[LAK] Ti3O (space group P-31c), r2SCAN structure: ρ₀λ product along a (constant mean free path approximation) = 49.8 ×10⁻¹⁶ Ω m², c-axis ρ₀λ figure of merit in the constant-mean-free-path approximation = 22.9 ×10⁻¹⁶ Ω m², ρλ product (constant mean free path, from the direction-averaged conductivity) = 35.8 ×10⁻¹⁶ Ω m²
[r2SCAN + spin-orbit coupling] AuAl (space group P21/m), r2SCAN structure, axes b < a < c: ρλ product (constant mean free path, from the direction-averaged conductivity) = 13.9 ×10⁻¹⁶ Ω m²
[DFT-PBEsol] SrIn2 (space group P63/mmc), r2SCAN structure: ρ₀λ product along a (constant mean free path approximation) = 54.5 ×10⁻¹⁶ Ω m², c-axis ρ₀λ figure of merit in the constant-mean-free-path approximation = 122 ×10⁻¹⁶ Ω m², ρλ product (constant mean free path, from the direction-averaged conductivity) = 66.8 ×10⁻¹⁶ Ω m²
[DFT-PBEsol] hexagonal close-packed Zr, r2SCAN structure: ρ₀λ product along a (constant mean free path approximation) = 15.5 ×10⁻¹⁶ Ω m², c-axis ρ₀λ figure of merit in the constant-mean-free-path approximation = 10.7 ×10⁻¹⁶ Ω m², ρλ product (constant mean free path, from the direction-averaged conductivity) = 13.5 ×10⁻¹⁶ Ω m²
[DFT-HSE06] tetragonal V5Si3, r2SCAN structure: ρ₀λ product along a (constant mean free path approximation) = 35.5 ×10⁻¹⁶ Ω m², c-axis ρ₀λ figure of merit in the constant-mean-free-path approximation = 29.3 ×10⁻¹⁶ Ω m², ρλ product (constant mean free path, from the direction-averaged conductivity) = 33.1 ×10⁻¹⁶ Ω m²
[LAK] Laves phase Mg2Cu3Si (remark: not checked against measurements): ρ₀λ product along a (constant mean free path approximation) = 20.6 ×10⁻¹⁶ Ω m², c-axis ρ₀λ figure of merit in the constant-mean-free-path approximation = 9.31 ×10⁻¹⁶ Ω m², direction-averaged ρ₀λ product (constant mean free path approximation) = 14.7 ×10⁻¹⁶ Ω m²
[DFT-r2SCAN] hcp Cd (space group P63/mmc), r2SCAN structure: ρ₀λ product along a (constant mean free path approximation) = 12.3 ×10⁻¹⁶ Ω m², c-axis ρ₀λ figure of merit in the constant-mean-free-path approximation = 12.5 ×10⁻¹⁶ Ω m², ρλ product (constant mean free path, from the direction-averaged conductivity) = 12.4 ×10⁻¹⁶ Ω m²
[DFT-PBEsol] A15 Mo3Ga (space group Pm-3n), r2SCAN structure: product of bulk resistivity and electron mean free path, ρ₀λ, for constant mean free path = 13.5 ×10⁻¹⁶ Ω m²
[DFT-r2SCAN] Ni3Si (space group Pm-3m), r2SCAN structure: product of bulk resistivity and electron mean free path, ρ₀λ, for constant mean free path = 24.1 ×10⁻¹⁶ Ω m²
[r2SCAN + spin-orbit coupling] BaAg5 (space group P6/mmm) (remark: not checked against measurements): ρ₀λ product along a (constant mean free path approximation) = 21.5 ×10⁻¹⁶ Ω m², c-axis ρ₀λ figure of merit in the constant-mean-free-path approximation = 9.07 ×10⁻¹⁶ Ω m², direction-averaged ρ₀λ product (constant mean free path approximation) = 14.7 ×10⁻¹⁶ Ω m²
[DFT-HSE06] LaRh3 (space group R-3m), r2SCAN structure: ρ₀λ product along a (constant mean free path approximation) = 11.2 ×10⁻¹⁶ Ω m², c-axis ρ₀λ figure of merit in the constant-mean-free-path approximation = 13.3 ×10⁻¹⁶ Ω m², ρλ product (constant mean free path, from the direction-averaged conductivity) = 11.8 ×10⁻¹⁶ Ω m²
[TASK] beta′-AgZn (space group Pm-3m) (remark: not checked against measurements): product of bulk resistivity and electron mean free path, ρ₀λ, for constant mean free path = 8.11 ×10⁻¹⁶ Ω m²
[DFT-HSE06] CrB4 (space group Immm), r2SCAN structure, axes a < b < c (remark: the lattice has imaginary phonons at 295 K in one or more functionals): ρ₀λ product along a (constant mean free path approximation) = 164 ×10⁻¹⁶ Ω m², (ρ₀λ)_b, constant mean free path = 38.2 ×10⁻¹⁶ Ω m², c-axis ρ₀λ figure of merit in the constant-mean-free-path approximation = 41.7 ×10⁻¹⁶ Ω m², ρλ product (constant mean free path, from the direction-averaged conductivity) = 53.3 ×10⁻¹⁶ Ω m²
[LAK] MnP-type IrSi, r2SCAN structure, axes b < a < c (remark: the lattice has imaginary phonons at 295 K in one or more functionals): ρ₀λ product along a (constant mean free path approximation) = 72.9 ×10⁻¹⁶ Ω m², (ρ₀λ)_b, constant mean free path = 8.25 ×10⁻¹⁶ Ω m², c-axis ρ₀λ figure of merit in the constant-mean-free-path approximation = 25.9 ×10⁻¹⁶ Ω m², ρλ product (constant mean free path, from the direction-averaged conductivity) = 17.3 ×10⁻¹⁶ Ω m²
[DFT-r2SCAN] LuGe2 (space group Cmcm) (remark: not checked against measurements): ρ₀λ product along a (constant mean free path approximation) = 12.2 ×10⁻¹⁶ Ω m², (ρ₀λ)_b, constant mean free path = 22.9 ×10⁻¹⁶ Ω m², c-axis ρ₀λ figure of merit in the constant-mean-free-path approximation = 9.42 ×10⁻¹⁶ Ω m², direction-averaged ρ₀λ product (constant mean free path approximation) = 12.9 ×10⁻¹⁶ Ω m²
[DFT-HSE06] rock-salt ScS (space group Fm-3m), r2SCAN structure: product of bulk resistivity and electron mean free path, ρ₀λ, for constant mean free path = 8.61 ×10⁻¹⁶ Ω m²
[DFT-r2SCAN] Pd5CdP (space group P4/mmm), r2SCAN structure: ρ₀λ product along a (constant mean free path approximation) = 17.6 ×10⁻¹⁶ Ω m², c-axis ρ₀λ figure of merit in the constant-mean-free-path approximation = 13.1 ×10⁻¹⁶ Ω m², ρλ product (constant mean free path, from the direction-averaged conductivity) = 15.8 ×10⁻¹⁶ Ω m²
[DFT-r2SCAN] LuAlSi (space group Cmcm), r2SCAN structure, axes a < c < b: ρ₀λ product along a (constant mean free path approximation) = 12.5 ×10⁻¹⁶ Ω m², (ρ₀λ)_b, constant mean free path = 30.3 ×10⁻¹⁶ Ω m², c-axis ρ₀λ figure of merit in the constant-mean-free-path approximation = 20.5 ×10⁻¹⁶ Ω m², ρλ product (constant mean free path, from the direction-averaged conductivity) = 18.6 ×10⁻¹⁶ Ω m²
[DFT-PBEsol] BaPd2Sb2 (space group P4/nmm), r2SCAN structure: ρ₀λ product along a (constant mean free path approximation) = 12.8 ×10⁻¹⁶ Ω m², c-axis ρ₀λ figure of merit in the constant-mean-free-path approximation = 71.0 ×10⁻¹⁶ Ω m², ρλ product (constant mean free path, from the direction-averaged conductivity) = 17.6 ×10⁻¹⁶ Ω m²
[r2SCAN + spin-orbit coupling] LaNiSb (space group P63/mmc), r2SCAN structure: ρ₀λ product along a (constant mean free path approximation) = 31.6 ×10⁻¹⁶ Ω m², c-axis ρ₀λ figure of merit in the constant-mean-free-path approximation = 80.2 ×10⁻¹⁶ Ω m², ρλ product (constant mean free path, from the direction-averaged conductivity) = 39.6 ×10⁻¹⁶ Ω m²
[RPBE] half-Heusler MgNiBi (space group F-43m) (remark: not checked against measurements): product of bulk resistivity and electron mean free path, ρ₀λ, for constant mean free path = 12.5 ×10⁻¹⁶ Ω m²
[LAK] RhBi3 (space group Pnma), r2SCAN structure, axes b < a < c (remark: without dispersion, so weakly bound layers or chains may lie too far apart): ρ₀λ product along a (constant mean free path approximation) = 33.5 ×10⁻¹⁶ Ω m², (ρ₀λ)_b, constant mean free path = 15.5 ×10⁻¹⁶ Ω m², c-axis ρ₀λ figure of merit in the constant-mean-free-path approximation = 28.9 ×10⁻¹⁶ Ω m², ρλ product (constant mean free path, from the direction-averaged conductivity) = 23.2 ×10⁻¹⁶ Ω m²
[DFT-PBEsol] Sc3MgRu2 (space group P4/mmm) (remark: not checked against measurements): ρ₀λ product along a (constant mean free path approximation) = 12.7 ×10⁻¹⁶ Ω m², c-axis ρ₀λ figure of merit in the constant-mean-free-path approximation = 10.7 ×10⁻¹⁶ Ω m², direction-averaged ρ₀λ product (constant mean free path approximation) = 12.0 ×10⁻¹⁶ Ω m²
[LAK] 1T-RhTe2 (space group P-3m1), r2SCAN structure (remark: without dispersion, so weakly bound layers or chains may lie too far apart): ρ₀λ product along a (constant mean free path approximation) = 11.9 ×10⁻¹⁶ Ω m², c-axis ρ₀λ figure of merit in the constant-mean-free-path approximation = 23.5 ×10⁻¹⁶ Ω m², ρλ product (constant mean free path, from the direction-averaged conductivity) = 14.2 ×10⁻¹⁶ Ω m²